When Mg$_6$LaZr (P4/mmm) is calculated with PET-OMat-S (machine-learned potential) (remark: without LO-TO splitting), the highest zone-center phonon is 259 cm⁻¹.

We ran r²SCAN+rVV10 on Cd$_3$GeI$_8$ (R-3m) (under biaxial strain of +1% in the (0001) plane) (remark: without LO-TO splitting) and found that its highest zone-center phonon is 150 cm⁻¹.

We ran r²SCAN on CrB-type yttrium monosilicide (Cmcm) (-1.5% strain applied along the [010] axis) (remark: without LO-TO splitting) and found that its highest zone-center phonon is 344 cm⁻¹.

When Zr$_2$Co (I4/mcm) is calculated with HSE06 (remark: without LO-TO splitting), the highest zone-center phonon is 212 cm⁻¹.

When RbCu$_2$VS$_4$ (Ama2) (strained +2.25% in shear between [100] and [010]) is calculated with HSE06 (remark: without LO-TO splitting), the highest zone-center phonon is 495 cm⁻¹.

We ran r²SCAN on CsMgAgS$_2$ (Cmme) (under biaxial strain of +3% in the (010) plane) (remark: without LO-TO splitting) and found that its highest zone-center phonon is 372 cm⁻¹.

When Os$_3$As$_2$ (P-3m1) is calculated with SevenNet-0 (machine-learned potential) (remark: without LO-TO splitting), the highest zone-center phonon is 204 cm⁻¹.

We ran r²SCAN on Ag2ZnPbS4 (I-4) (-1% biaxial strain in the (001) plane) (remark: without LO-TO splitting) and found that its highest zone-center phonon is 298 cm⁻¹.